When Li$_2$CdMn$_3$O$_8$ (#166) (under biaxial strain of +1.5% in the (11-20) plane) is calculated with PBE, the out-of-plane strain normal to (11-20) is -0.676 %.
When NiAs-type MoN (P63/mmc) (-0.75% biaxial strain in the (11-20) plane) is calculated with PBE, the out-of-plane strain normal to (11-20) is 0.582 %.